| crystal | space group | method | result |
|---|---|---|---|
| tilasite (AsCaFMgO₄) | - | GW (G0W0 from r²SCAN) | calculated least direct gap 7.78 eV; quasiparticle weight at valence top 0.80; quasiparticle weight at conduction bottom 0.85; calculated band gap with spin-orbit coupling 7.78 eV; calculated least direct gap with spin-orbit coupling 7.78 eV |
| monoclinic K₂VF₅·H₂O | C2/c | r²SCAN+U | calculated least direct gap 1.83 eV |
| Li2(OH)Cl | Pnma | HSE06 | calculated least direct gap 6.89 eV; calculated band gap with spin-orbit coupling 6.89 eV |
| monoclinic Cs₂Na₂O₄Th | C2/m | HSE06 | calculated least direct gap 3.67 eV; calculated band gap with spin-orbit coupling 3.46 eV; calculated least direct gap with spin-orbit coupling 3.54 eV |
| monoclinic C₁₂H₁₄Cl₂I₄N₂Pb | P2₁/c | HSE06 | calculated least direct gap 2.85 eV; calculated band gap with spin-orbit coupling 2.10 eV; calculated least direct gap with spin-orbit coupling 2.10 eV |
| hexagonal BLa₃O₉W | P6₃ | GW (G0W0 from r²SCAN) | calculated least direct gap 5.29 eV; quasiparticle weight at valence top 0.76; quasiparticle weight at conduction bottom 0.80; calculated band gap with spin-orbit coupling 5.24 eV; calculated least direct gap with spin-orbit coupling 5.26 eV |
| orthorhombic AcAsCaH₂ | Cmcm | HSE06 | calculated least direct gap 1.27 eV; calculated band gap with spin-orbit coupling 0.93 eV; calculated least direct gap with spin-orbit coupling 1.26 eV |
| rhombohedral CaGeO₁₂S₃ | R3c | r2SCAN | calculated least direct gap 3.48 eV |